DFT results

Al4Ca (I4/mmm), jump of one host Al atom into a neighboring Al vacancy, 2.55 Å jump with fractional vector 0, 0, 0.23, from the 4e Al site to an equivalent one by RPBE + a wind-force scattering model (remark: the same calculation in r2SCAN missed its lab check; the scattering model may not suit this case) → wind effective valence times resistivity, K, with the current parallel to the atomic jump (negative sign for a wind force along the electron flow) -212 uOhm cm
low-density a-InGaZnO4 model with ρ = 4.75 g·cm⁻³, O atom (bonded to 1 In and 2 Ga; 3.73 Å from the defect) at an O vacancy holding two H (charge 0; as two H on metals; the missing O was bonded to 2 In, 1 Ga and 1 Zn; nearest metals In at 2.0 Å, Ga at 2.3 Å, In at 2.5 Å, Zn at 2.5 Å and Zn at 3.4 Å) by LAK on r2SCAN geometries (remark: such values missed their lab check; a learned potential made the glass) → ¹⁷O C_Q 4.55 MHz
WC (P-6m2), WC-type structure, in shear on (10-10) along [-12-10], other stresses relaxed by r2SCAN (remark: this method missed its lab check) → ideal shear strength (ISS) taken as the first peak in true stress 44.7 GPa, τ_ideal/G 0.181
the aqueous half-reaction [Co(H2PO4)(H2O)5]²⁺ + e⁻ ⇌ [Co(H2PO4)(H2O)5]⁺, ligand, in any protonation state: phosphate by PBE0-D3(BJ)/SMD//B3LYP-D4 with 12 explicit outer waters (remark: the method's mean absolute error on like measurements is 0.19 V; a structure keeps a stray imaginary mode) → standard electrode potential vs SHE 2.03 V
CH3F(ads) → CH3(ads) + F(ads) on Al-terminated γ-TiAl(110) by harmonic transition-state theory on optB88-vdW//rev-vdW-DF2 (remark: the same calculation in rev-vdW-DF2 missed its lab check on barriers; the program warned about an electronic state) → log10 of the forward rate coefficient in s⁻¹ at 200 °C 8.6, log10 of the forward rate coefficient in s⁻¹ at 300 °C 9.4, log10 of the forward rate coefficient in s⁻¹ at 400 °C 10.0, log10 of the reverse rate coefficient in s⁻¹ per surface site at 300 °C, for unit coverages of the reacting species -6.9, log10 of the reactive uptake coefficient per gas-surface collision at T = 300 °C -2.8
elemental rhodium (Fm-3m), A-step kink (close-packed edge, square microfacet) on (111) terraces, unreconstructed, from the vicinal (9 7 13) surface with kinks 6.7 Å apart and terraces 8.9 Å wide, for the Rh atom with 8 neighbours within 3.20 Å by PBEsol → atomic shift from the bulk-truncated position perpendicular to the vicinal plane (positive toward the vacuum) -0.10 Å, mean bond-length relaxation (d − d_bulk)/d_bulk -1.3 %, occupied d-band center relative to the Fermi level -2.48 eV
substitutional C on the O site in the TiN(001)/m-HfO2(010)/TiN(001) metal–insulator–metal stack, 2.2 Å from the electrode's outer plane at interface 1, at a site bonded to 3 Hf + 1 Ti, 9.4×10¹³ per cm² by PBEsol (remark: one site in one model; includes another atom's leaving its site) → number of electrons donated to the metal gate by the defect, Bader partitioning -0.69, Bader charge of the C atom -1.68 e
clean (-111) facet of m-HfO2, band of the antisymmetric deformation of CH3 bonded to Si (6 modes per cell) at the reacting site after the step SiMe3(NMe2) → SiMe3* + NMe2*, 1.3 nm² cell by PBEsol (remark: not checked against measurements; the product may have lower forms; rough, from few k-points) → sum of the two in-plane components of the infrared intensity per cell 19 km/mol